First-principles data

cupric chloride in P2_1/c; r²SCAN+U; net spin moment 0.0 Bohr magnetons per atom